Computed values

Calculations on TiVGe (I4/mmm) (+1% uniaxial strain along [100]) with r2SCAN yield an electronic DOS in a window of about ±0.2 eV centered on the Fermi energy of 0.518 states/eV per atom, an energy relative to the unstrained structure of 0.185 meV per atom and a uniaxial stress (+ tensile, − compressive) of 0.444 GPa.
With PBEsol, we obtain for Hf₂MoVN₂ (Pm, no. 6) an electronic DOS in a window of about ±0.2 eV centered on the Fermi energy of 0.583 states/eV per atom, a polycrystalline shear modulus in the Voigt-Reuss-Hill approximation of 122.8 GPa, a Hill-averaged Young's modulus of 314.7 GPa, an unscreened plasma energy averaged over polarisation directions of 3.433 eV, an orientationally averaged ρλ figure of merit of 14.95 10⁻¹⁶ Ω m² and a Poisson's ratio from the Hill-averaged bulk and shear moduli of 0.282.
Calculations on ZrNi₆Al (P4/mmm, no. 123) ((110)-plane biaxial strain: -3%) with vdW-DF-cx yield an electronic DOS in a window of about ±0.2 eV centered on the Fermi energy of 0.661 states/eV per atom.
With PBEsol, we obtain for KLu2FeS6 (R-3) an electronic DOS in a window of about ±0.2 eV centered on the Fermi energy of 0.655 states/eV per atom, a spin polarisation in the vicinity of the Fermi level of -42.74 % and a largest local magnetic moment (spin contribution) of 1.873 Bohr magnetons.
Calculations on Y5SbAs4 (Immm) (on the lattice of Sc5SbAs4) with HSE06 yield an electronic DOS in a window of about ±0.2 eV centered on the Fermi energy of 0.096 states/eV per atom.
With HSE06, we obtain for body-centered cubic Ta (+2.4% [111] uniaxial strain) an electronic DOS in a window of about ±0.2 eV centered on the Fermi energy of 1.104 states/eV per atom, an average band velocity magnitude at EF of 6.852 10⁵ m/s, an energy relative to the unstrained structure of 6.377 meV per atom and a uniaxial stress (+ tensile, − compressive) of 5.177 GPa.
With HSE06, we obtain for RhCuAl₄ (P3m1, no. 156) an electronic DOS in a window of about ±0.2 eV centered on the Fermi energy of 0.317 states/eV per atom.
With PBEsol, we obtain for CuPSe (Pmn2₁, no. 31) an electronic DOS in a window of about ±0.2 eV centered on the Fermi energy of 0.453 states/eV per atom.
With PBEsol, we obtain for Zr4CdGa (I422) (+2% uniaxial strain along [110]) an electronic DOS in a window of about ±0.2 eV centered on the Fermi energy of 0.924 states/eV per atom, an energy relative to the unstrained structure of 2.586 meV per atom and a uniaxial stress (+ tensile, − compressive) of 2.244 GPa.
With HSE06, we obtain for Mg4PtAgGe2 (P-6m2) an electronic DOS in a window of about ±0.2 eV centered on the Fermi energy of 0.278 states/eV per atom.
With r²SCAN+SOC, we obtain for In3GaP2Sb2 (C2/m) (on the lattice of In3GaAs2Sb2) an electronic DOS in a window of about ±0.2 eV centered on the Fermi energy of 0.448 states/eV per atom.
With HISS, we obtain for Ca4Pd (Pm-3m) an electronic DOS in a window of about ±0.2 eV centered on the Fermi energy of 0.604 states/eV per atom, a polycrystalline shear modulus in the Voigt-Reuss-Hill approximation of 14.92 GPa, a Hill-averaged Young's modulus of 37.16 GPa, an elastic modulus C11 of 47.17 GPa, an elastic modulus C12 of 12.94 GPa and an elastic modulus C44 of 13.61 GPa.